DFT results

r2SCAN+D3(BJ)+SOC run on Au2ScYGe2 (P3m1), (11-20) surface plane, t_film = 4.4 Å finished: calculated band gap = 0.00 eV
DFT-r2SCAN run on Sr4RhAg2 (C2/m), (110) surface, 13.2 Å film finished: calculated band gap = 0.00 eV
DFT-PBEsol run on GaRh3 (I4/mmm), (100) surface plane, t_film = 7.7 Å finished: calculated band gap = 0.00 eV
DFT (LDA) run on ordered SnSe0.5S0.5 (Pm) finished: calculated band gap = 0.32 eV